Cu2Te in P63/mmc by r2SCAN → V/N 17.6 A^3/atom
Cs2TiSnW2O8(AsO4)2 in P1 by r2SCAN → shear modulus μ 17 GPa, tensile modulus 38 GPa
Ta₂FeCoSnSb in R3m, no. 160 by r2SCAN+rVV10 → V/N 17.1 A^3/atom
HfTi2Nb4 in R-3m, (11-20) surface by r2SCAN → specific surface energy 2.04 J/m^2
Na₂NiTiO₄ in C2/c, no. 15 by HSE06, on the structure from r2SCAN+U, of the electrons alone, at long wavelengths → refractive index anisotropy (Δn) 0.334, refractive index n 1.960
stannous sulfide in Ama2, no. 40 by HSE06+D3 → ΔE_f -0.52 eV/atom [lab value: SnS (Pnma): formation enthalpy = -100 kJ/mol (298 K)]
CsVS₂ in I4̄2d, no. 122 by r2SCAN → mass density 3.46 g cm⁻³, formation energy with respect to competing phases 117 meV per atom, E_coh 4.10 eV/atom, DOS(E_F) 0.12 per eV per atom
NiSiO₄ in P3̄m1, no. 164, temperature: 600, bands: hse06, doping: 21 by Boltzmann transport at a constant relaxation time (r2SCAN's bands fitted to HSE06's, with spin-orbit coupling) → S (n-type, 10²¹ cm⁻³, 600 K, constant τ) -169 uV/K, conductivity effective mass m*_c at 600 K for an electron concentration of 10²¹ cm⁻³ 1.64 m0, N_v*K* at 600 K for an electron density of 10²¹ cm⁻³ 3.3, (S²σ)_max for electron doping (CRTA, τ = 10 fs, T = 600 K) 48.9 μW/(cm K²), peak thermoelectric power factor (PF) for electrons along the most favorable axis at 600 K with a constant relaxation time of 10 fs 73.4 μW/(cm K²), n-type power factor anisotropy at 600 K (best-axis peak over worst-axis value at the same doping) 1000
zincblende indium monophosphide by G₀W₀@r2SCAN → onset energy of fast electron-initiated impact ionization (G0W0) 5.9 eV, G0W0 onset of fast hole-initiated impact ionisation 5.0 eV, G0W0 quasiparticle lifetime of electrons 15 eV above the conduction band minimum 0.50 fs, calculated G0W0 quasiparticle gap used in the ionisation rate calculation 1.63 eV [lab value: band gap = 1.35 eV (300 K)]
SnTaS₂ in P6̄m2, no. 187 by r2SCAN → shear modulus μ 33 GPa, tensile modulus 87 GPa
BeSi₇B₅₅As₇ in P1, no. 1 by r2SCAN+rVV10 → V/N 9.8 A^3/atom
Sc2WC2N in P-3m1 by revTPSS → magnetic moment 0.00 μ_B/atom